Calculated properties

Cu (Fm-3m), Zr-Cl pair (Zr on Cu's site and Cl on Cu's site), 108-site supercell, 2.56 Å apart, on lattice sites 2.53 Å apart, sharing 2 host neighbours by DFT-r2SCAN → change in relaxation volume upon pair formation 0.0 Å³, max. displacement of a matrix atom 0.25 Å, Bader charge on Zr 1.55 e, d_min(Zr-Cu) 2.63 Å, distance of the zirconium atom from its nominal lattice position 0.16 Å, Bader charge on Cl -0.67 e
Mo (Im-3m), Ru-F pair (Ru on Mo's site and F off-centre on a vacant Mo site), 108-site supercell, 2.66 Å apart, on lattice sites 2.73 Å apart, sharing 1 host neighbour, F beside 4 Mo by DFT-r2SCAN → change in relaxation volume upon pair formation 0.4 Å³, max. displacement of a matrix atom 0.09 Å, Bader charge on Ru -0.74 e, d_min(Ru-Mo) 2.56 Å, distance of the ruthenium atom from its nominal lattice position 0.20 Å, Bader charge on F -0.78 e
nickel monosilicide (Pnma), C_Ni–O_Ni defect pair, with both C and O off-center,, MnP-type structure, 96-site supercell, pair separation 2.54 Å, ideal site separation 2.65 Å, 1 shared host neighbour(s), C coordinated by 4 Si, O coordinated by 3 Si by DFT-r2SCAN → change in relaxation volume upon pair formation 0.5 Å³, max. displacement of a matrix atom 1.14 Å, Bader charge on C -2.70 e, d_min(C-Si) 1.85 Å, distance of the carbon atom from its nominal lattice position 0.96 Å, Bader charge on O -1.70 e
elemental ruthenium (P6_3/mmc), Al_Ru-N_i pair, 96-site supercell, pair separation 3.36 Å, 3 common host neighbors, N coordinated by 6 Ru by DFT-r2SCAN → change in relaxation volume upon pair formation -0.3 Å³, max. displacement of a matrix atom 0.12 Å, Bader charge on Al 2.01 e, d_min(Al-Ru) 2.63 Å, distance of the aluminum atom from its nominal lattice position 0.06 Å, Bader charge on N -1.09 e
Co (Fm-3m), Mn-H pair (Mn on Co's site and interstitial H), 108-site supercell, 3.95 Å apart, sharing 1 host neighbour, H beside 6 Co by DFT-r2SCAN → change in relaxation volume upon pair formation 0.0 Å³, max. displacement of a matrix atom 0.05 Å, Bader charge on Mn 0.49 e, d_min(Mn-Co) 2.50 Å, distance of the manganese atom from its nominal lattice position 0.01 Å, Bader charge on H -0.33 e
ruthenium monoaluminide (Pm-3m), Mn_Al-O_i pair, CsCl structure type, 108-site supercell model, r = 1.95 Å, zero common host neighbors, O next to 1 Al by DFT-r2SCAN → change in relaxation volume upon pair formation 0.8 Å³, max. displacement of a matrix atom 0.45 Å, Bader charge on Mn 0.76 e, d_min(Mn-Ru) 2.47 Å, distance of the manganese atom from its nominal lattice position 0.26 Å, Bader charge on O -1.28 e
nickel monoaluminide (Pm-3m), Cl-O complex (substitutional Cl and off-center substitutional O on two Ni sites), CsCl prototype, 108-site cell, d_pair = 5.27 Å, d_sites = 4.96 Å, no host atom neighboring both defects, O adjacent to 4 Al + 1 Ni by DFT-r2SCAN → change in relaxation volume upon pair formation 0.0 Å³, max. displacement of a matrix atom 0.32 Å, Bader charge on Cl -1.19 e, d_min(Cl-Al) 2.40 Å, distance of the chlorine atom from its nominal lattice position 0.40 Å, Bader charge on O -1.71 e
copper dialuminide (I4/mcm), Ti_Al-N_i pair, θ phase, supercell of 96 sites, pair separation 3.99 Å, no common host neighbour, N coordinated by 4 Al by DFT-r2SCAN → change in relaxation volume upon pair formation 0.5 Å³, max. displacement of a matrix atom 0.17 Å, Bader charge on Ti 1.10 e, d_min(Ti-Cu) 2.61 Å, distance of the titanium atom from its nominal lattice position 0.13 Å, Bader charge on N -2.42 e